[r2SCAN+rVV10] clean strained Si(001)-(2×1), ε∥ = −3.0%, reaction BH3(g) → BH2* + H* (dissociative adsorption) at the two atoms of one dimer (bare Si and bare Si), 2.22 nm² cell: zero-point energy correction to the activation energy from the adsorbed state = -0.05 eV, ΔZPE of the transition state relative to the separated reactants = 0.06 eV, ZPE correction to the adsorption energy of the unreacted adsorbed state = 0.11 eV, zero-point vibrational energy (ZPVE) correction to the reaction energy of the product relative to the separated reactants = 0.07 eV
[scalar-relativistic r2SCAN] H + Rh system (two neutral atoms in free space), lowest electronic state found, relative to the separate atoms (remark: not checked against measurements): V(r = 0.05 Å) = 8504.8 eV, V(r = 0.07 Å) = 5316.5 eV, V(r = 0.1 Å) = 3101.0 eV, V(r = 0.125 Å) = 2144.7 eV, V(r = 0.15 Å) = 1555.1 eV, V(r = 0.2 Å) = 910.9 eV
[r2SCAN ΔSCF on r2SCAN+rVV10 geometries] pristine rhodium (111) substrate, I atom (bonded to 3 Rh of the surface; one of 3 alike) of reacted SiI4 (split into ISi (on Rh) and 3 × I (on Rh)), coverage 1.01 per nm² (remark: not checked against measurements; other products may be lower): I 3d5/2 XPS chemical shift referenced to I bonded to Si in the free SiI4 molecule after addition of the adsorbate-free surface's work function = -1.70 eV, I 3d5/2 initial-state shift vs. Si-bound I in SiI4(g), adsorbate-free surface work function added = 1.15 eV, core-hole screening part of the I 3d5/2 CLS relative to I bonded to Si in an isolated SiI4 molecule, with the pre-adsorption surface work function added to the binding energy = -2.85 eV
[harmonic transition-state theory on RPBE//rev-vdW-DF2] hydrogen-transfer step H2O* + Me-amd* → OH* + HMe-amd* over Ru(10-15), HMe-amd: N,N'-dimethylacetamidine, Me-amd: N,N'-dimethylacetamidinate (remark: no saddle, as the path falls straight to the products): log10 of the forward reaction rate per site in s⁻¹ at unit coverages and 200 °C = 6.8, log10 of the forward reaction rate per site in s⁻¹ at unit coverages and 300 °C = 7.5, log10 of the forward reaction rate per site in s⁻¹ at unit coverages and 400 °C = 8.1, log10 of the site-normalized backward rate constant in s⁻¹ at unit coverages, 300 °C = 8.8
[r²SCAN] wz-AlN:Sr,Si with 12.5% Sr and 12.5% Si as percentages of all cation sites, stress-free, one quasi-random Al36Sr6Si6N48 cell, single domain (remark: not checked against measurements): elastic stiffness coefficient c11 (Voigt notation) = 305 GPa, elastic stiffness coefficient c12 (Voigt notation) = 127 GPa, elastic stiffness coefficient c13 (Voigt notation) = 99 GPa, elastic stiffness coefficient c33 (Voigt notation) = 321 GPa, elastic stiffness coefficient c44 (Voigt notation) = 91 GPa
[harmonic transition-state theory on rev-vdW-DF2] the reaction Al(CH3CH(CH2)CH3)2(Me-amd)* → Al(CH3CH(CH2)CH3)(Me-amd)* + CH3CH(CH2)CH3* on Al/Rh-terminated RhAl(110), Me-amd: N,N'-dimethylacetamidinate (remark: this method missed its lab check on barriers): base-10 logarithm of the forward reaction rate constant in s⁻¹ at 200 °C = 9.5, base-10 logarithm of the forward reaction rate constant in s⁻¹ at 300 °C = 10.2, base-10 logarithm of the forward reaction rate constant in s⁻¹ at 400 °C = 10.7, log10 of the site-normalized backward rate constant in s⁻¹ at unit coverages, 300 °C = 4.7, log10 of the reaction probability per incident gas molecule at 300 °C = 0.0
[RPBE//r2SCAN+rVV10] initially bare Cu(110), after adsorbing 2.8 Cl per nm², reaction 1/2 Cl2(g) → Cl(surface), 0.72 nm² cell (remark: r2SCAN+rVV10 missed its lab check): coverage-averaged reaction energy, 0 → this coverage = -1.84 eV, average reaction energy from 1.4 per nm² to this coverage = -1.83 eV
[optB88-vdW//rev-vdW-DF2] CH3NCC(CH2)O(ads) → CH3NC(ads) + CH2CO(ads) on δ-Ni2Si(100) with Ni termination, axes b < a < c (remark: the same calculation in rev-vdW-DF2 missed its lab check): activation barrier relative to the adsorbed reactant = 0.92 eV
[HSE06] wurtzite AlN doped with 16.7% Y on the cation sites, with the dopants aligned in continuous columns along the c axis, stress-free, Al40Y8N48 cell (remark: the same calculation in r2SCAN+rVV10 missed its lab check): basal-plane high-frequency permittivity ε∞,11, 3 ∥ c = 4.57, extraordinary component of the high-frequency dielectric tensor, E ∥ c = 4.61
[HSE06] O vacancy plus added NH near the interface between amorphous HfO2 and the amorphous In2O3 beneath it, 6.5 Å into the amorphous In2O3 from interface 1 (remark: one site in one model; the passivant doesn't stay bonded at the defect; not checked against measurements): free-radical NH binding energy (positive for binding), total charge +1 unchanged = 3.54 eV
[r²SCAN] interstitial H in non-crystalline Ga-Zn oxide of metal ratio Ga:Zn = 5:1, charge 0, with H bonded to Ga at 2.02 Å, and 1.88 Å from the nearest O (remark: a learned potential made the glass): Bader charge on H = -0.03 e
[scalar-relativistic Hartree-Fock] Na + Zr system (two neutral atoms in free space), lowest electronic state found, relative to the separate atoms (remark: not checked against measurements): V(r = 1.8 Å) = 5.233 eV, V(r = 2 Å) = 3.005 eV, V(r = 2.2 Å) = 1.787 eV, V(r = 2.4 Å) = 1.067 eV, V(r = 2.6 Å) = 0.628 eV, V(r = 2.8 Å) = 0.324 eV
[HSE06 (partly with r2SCAN force constants) + T-matrix and Boltzmann transport] β-Si3N4 in P6_3/m, #176, In(Si) defect, charge -1, no free-carrier scattering, 1e20 defects/cm³ (remark: the same calculation in r2SCAN missed its lab check on dopants that give free carriers; this method makes the pure crystal's conductivity far too high): mean rate of pure mass-difference scattering of phonons by defects at 2 THz = 1.6 ns⁻¹, mean rate of pure mass-difference scattering of phonons by defects at 3 THz = 15 ns⁻¹, mean rate of pure mass-difference scattering of phonons by defects at 4 THz = 59 ns⁻¹, mean rate of pure mass-difference scattering of phonons by defects at 6 THz = 190 ns⁻¹, mean rate of pure mass-difference scattering of phonons by defects at 8 THz = 90 ns⁻¹, mean rate of pure mass-difference scattering of phonons by defects at 12 THz = 65 ns⁻¹
[LAK on r2SCAN geometries] low-density non-crystalline InGaZnO4 (mass density 5.24 g/cm³), O atom (bonded to 1 In, 1 Ga and 1 Zn; 2.82 Å from the defect) at an O vacancy holding one H (charge -1; as H on metal; the missing O was bonded to 2 Ga and 1 Zn; nearest metals Ga at 1.8 Å, Ga at 1.9 Å, Zn at 2.4 Å, Zn at 3.1 Å and Zn at 3.3 Å) (remark: such values missed their lab check; a learned potential made the glass; metals trap two of the electrons, and in HSE06 such forms are almost never as stable as charge +1; the sign means little, as η is near 1): ¹⁷O quadrupole coupling C_Q (eQV_zz/h) = -4.77 MHz
[PBEsol on rescaled r2SCAN geometries] Mo in Im-3m, #229, isolated [111] nanowire with a diameter of 1.18 nm, made, 19 atoms per repeat, 300 K, current along the wire (remark: not checked against measurements): ballistic Landauer conductance = 19.5 G₀, conductance per unit cross-section in the ballistic limit = 1.40 ×10¹⁵ S/m², ballistic G/A as a fraction of the bulk value = 1.09, fraction of bulk conductivity at the same constant scattering time = 0.717
[DD-r2SCAN] α-quartz SiO2 in P3221, Mg on Si's site next to interstitial H, net spin 1 μB at charge 0 and 0 μB at charge -1: generalized coordinate change ΔQ, charge states 0/-1 = 3.79 amu^½ Å, max. atomic displacement, 0/-1 = 0.60 angstrom
[r2SCAN+rVV10//rev-vdW-DF2] SiCl2N(CH3)2* → N(CH3)2* + SiCl2* over the Si-terminated (011) facet of IrSi (b < a < c) (remark: not checked against measurements): reaction energy for separately adsorbed reactants and products = 0.25 eV
[PBEsol (partly with r2SCAN force constants) + T-matrix and Boltzmann transport] 3C-SiC in F-43m, #216, vanadium replacing C, charge +3, V relaxed off the site, like an interstitial beside a vacancy, no free-carrier scattering (remark: the same calculation in r2SCAN missed its lab check on dopants that give free carriers; the defect's scattering is probably a little low; may not be converged in the phonon mesh): lattice thermal conductivity κL (300 K, 1e17 defects/cm³) = 479 W m-1 K-1, κL at room temperature with 1 × 10¹⁸ defects/cm³ = 453 W m-1 K-1, phonon thermal conductivity at room temperature and a defect density of 1 × 10¹⁹ cm⁻³ = 331 W m-1 K-1, phonon thermal conductivity at room temperature and a defect density of 1 × 10²⁰ cm⁻³ = 152 W m-1 K-1
[HSE06 (relaxed in HSE06)] hydrogen interstitial (H_i) in a-In-Ga-Zn-O with In:Ga:Zn = 3:1:1, 168-atom sample no. 3 (remark: a learned potential made the glass; the activation energy is too high, to judge by measurements; corrected for the glass's own relaxation): minimax barrier for long-range diffusion starting at the lowest-energy site, charge state +1 = 1.42 eV
[ωB97M-V//ωB97X-D3(BJ)] gaseous BCl2(OH), name: dichloro(hydroxy)borane: Cl 3p character of the vertically ionized orbital = 98 %, r_rms (ionized orbital, vertical ionization) = 1.9 angstrom
[r2SCAN + T-matrix and Boltzmann transport] ZB GaAs, Er(Ga) defect, neutral, 1e20 defects/cm³ (remark: this method missed its lab check): kL (T = 300 K, boundary scattering length 20 nm) = 5.39 W m-1 K-1, kL (T = 300 K, boundary scattering length 100 nm) = 9.72 W m-1 K-1, kL (T = 300 K, boundary scattering length 1000 nm) = 14.6 W m-1 K-1
[DD-r2SCAN] HfO2 in Pca2_1, #29, nearest-neighbor N(O)–Al(Hf) pair, in its lowest form at each charge (remark: the supercell may bias an open shell's anisotropy; not checked against measurements): gradient of formation energy against tensile biaxial strain, (001) plane, charge +3, p-type limit (EF at VBM) = -64 meV/%, dE_f/dε (uniaxial stress ∥ [100], tensile ε > 0, q = +3, EF = E_VBM) = -59 meV/%
[r²SCAN] a-GaZnO (Ga:Zn = 2:1), O atom (bonded to 1 Ga and 2 Zn; 3.01 Å from the defect) at an O vacancy (charge 0; the missing O was bonded to 3 Ga; nearest metals Ga at 1.4 Å, Ga at 1.6 Å, Ga at 2.3 Å, Zn at 3.2 Å and Ga at 3.3 Å) (remark: not checked against measurements; a learned potential made the glass; with the core hole its sign may differ): initial-state chemical shift of the O 1s binding energy from its mean in the defect-free film = -0.82 eV, ΔEB(O 1s, initial state) with respect to the same site in the defect-free cell = -0.21 eV
[B3LYP-D4/C-PCM] the third transition state in the aqueous oxidation of the Ge-Si bond of Ge(SiH3)(OH)2-SiH3 (a cluster model of SiGe) by HO2⁻, 3 further explicit waters, etchant at 1 mol/L, multistep oxidation; at this point: Ge-Si breaks: internuclear distance of the scissile Ge–Si bond to the leaving group = 2.936 angstrom, abs(ν_imag) = 48 cm^-1
[RPBE on rescaled rev-vdW-DF2 geometries] one In atom filling a single Si vacancy 4.9 Å beneath the Ni/Si-terminated (111) facet of NiSi, axes b < a < c (remark: the same calculation in rev-vdW-DF2 missed its lab check on pure metals): substitution energy E_sub with InH3 gas minus 3/2 H2 as the In reservoir and solid Si as the Si reservoir = -0.38 eV
[r2SCAN ΔSCF] amorphous InGaZnO_x (In/Ga/Zn molar ratio 5/1/6), O atom (neighbours Zn at 1.90 Å (which has 4 O), Zn at 1.91 Å (4 O), Zn at 1.98 Å (4 O)), defect-free, quenched sample 3 (remark: not checked against measurements; a learned potential made the glass): XPS chemical shift ΔEb of the O 1s level relative to its mean in the defect-free film = 0.14 eV
[PBEsol] rock salt AlN with Sc on 12.5% of the cation sites, stress-free, one quasi-random Al42Sc6N48 cell: unit-cell dimension a = 4.110 angstrom
[r²SCAN] hexagonal La2O3 in P-3m1, N on O's site next to a vacancy of La, charge +2, on the O site with 4 La at 2.37 to 2.45 Å (remark: such values missed their lab check, which had only other elements): initial-state La 3d core-level binding energy shift relative to the pristine crystal for an atom 3.2 Å from the defect center = 0.24 eV, initial-state La 3d core-level binding energy shift relative to the pristine crystal for an atom 3.4 Å from the defect center = 0.22 eV, initial-state La 3d core-level binding energy shift relative to the pristine crystal for an atom 3.5 Å from the defect center = 0.16 eV, initial-state La 3d core-level binding energy shift relative to the pristine crystal for an atom 3.9 Å from the defect center = 0.20 eV, initial-state La 3d core-level binding energy shift relative to the pristine crystal for an atom 4.0 Å from the defect center = 0.28 eV, initial-state La 3d core-level binding energy shift relative to the pristine crystal for an atom 4.5 Å from the defect center = 0.35 eV
[HSE06] regular arsenic-arsenic bond near the interface of Al2O3 with the arsenic-terminated (001) face of In0.5Ga0.5As, 1.2 Å into the In0.5Ga0.5As from interface 1, the upper As-terminated (001) face of In0.5Ga0.5As against Al2O3, at a site bonded to 1 As + 1 Ga + 1 In (remark: one site in one model; shallow levels aren't counted): stable charge state across the In0.5Ga0.5As band gap = 0.00 e
[rev-vdW-DF2] reaction Ti(N(CH3)2)3(Cp)* → Ti(cyclo[CCHCHCHCH])(N(CH3)2)3* + H* on N/Ti-terminated TiN(100) (remark: this method puts whole depositions too far uphill): reaction energy for separately adsorbed reactants and products = -0.73 eV
[LAK + Landauer transport] 3.2 N atoms/nm² at the interface between CsCl-type RuAl(110) and CsCl-type RuAl(110), listed from the bottom up, close-packed rows parallel (remark: the same calculation in r2SCAN missed its lab check on sharp joins of pure metals; an idealized interface; a lower structure may exist): ASR (area-specific resistance) = 0.466 fΩ m², mean electron reflectivity = 38.7 %, Landauer conductance per unit cross-sectional area = 0.8308 ×10¹⁵ S/m²
[r²SCAN] zinc-blende InP, Sc(In) defect, neutral: off-center displacement of Sc = 0.01 angstrom